Computed values

* H in Pd containing 100 ppm of vacancies at 25 °C: VASP (PBEsol) migration barrier height 0.318 eV, binding energy of the trapping center 0.182 eV, log10 of the apparent solubility (Sieverts' constant) in mol/m³/Pa^0.5 5.21, decimal logarithm of the permeability coefficient Φ in mol s⁻¹ m⁻¹ Pa^(−½) -6.898
* H in W containing 8 ppm of vacancies at 500 °C: VASP (PBEsol) migration barrier height 0.151 eV, binding energy of the trapping center 1.34 eV, log10 D_eff (D_eff in m²/s) -12.33, log10 of the apparent solubility (Sieverts' constant) in mol/m³/Pa^0.5 -1.64
* hydrogen in molybdenum with 20 ppm of zirconium at 265°C: VASP (PBEsol) migration barrier height 0.112 eV, binding energy of the trapping center 0.182 eV, log10 D_eff (D_eff in m²/s) -8.117
* H in Rh containing 10 ppm Ir at 175 °C and −1.5 GPa: DFT (PBE) (remark: positive pressure is hydrostatic tension) migration barrier height 0.493 eV, binding energy of the trapping center -0.0128 eV
* hydrogen in palladium with 100 ppm of yttrium at 25°C: VASP (PBEsol) migration barrier height 0.318 eV, binding energy of the trapping center 0.0371 eV, log10 of the apparent solubility (Sieverts' constant) in mol/m³/Pa^0.5 4.94, decimal logarithm of the permeability coefficient Φ in mol s⁻¹ m⁻¹ Pa^(−½) -6.898
* H in Cu containing 50 ppm Ti at 168 °C and −1.5 GPa: DFT (PBE) (remark: positive pressure is hydrostatic tension) migration barrier height 0.369 eV, binding energy of the trapping center 0.175 eV
* H in Mo with 50 ppm Ti at 141 °C and −1.5 GPa: our DFT code (LDA) (remark: positive pressure is hydrostatic tension) migration barrier height 0.118 eV, binding energy of the trapping center 0.217 eV, log10 D_eff (D_eff in m²/s) -8.643, decimal logarithm of the permeability coefficient Φ in mol s⁻¹ m⁻¹ Pa^(−½) -13.71
* H in Mo containing 10 ppm Sc at 250 °C and +0.8 GPa: VASP (PBEsol) (remark: positive pressure is hydrostatic tension) migration barrier height 0.112 eV, binding energy of the trapping center 0.277 eV
* H in Rh with 2 ppm Pt at 130 °C: VASP (PBEsol) migration barrier height 0.554 eV, binding energy of the trapping center 0.0132 eV, log10 D_eff (D_eff in m²/s) -13.24, decimal logarithm of the permeability coefficient Φ in mol s⁻¹ m⁻¹ Pa^(−½) -14.59
* hydrogen in iridium with 100 ppm of titanium at 530°C: DFT (PBE) migration barrier height 0.453 eV, binding energy of the trapping center 0.143 eV
* H in Cu with 1000 ppm Sc at 136 °C and +1.5 GPa: VASP (PBEsol) (remark: positive pressure is hydrostatic tension) migration barrier height 0.399 eV, binding energy of the trapping center 0.0586 eV, log10 D_eff (D_eff in m²/s) -11.26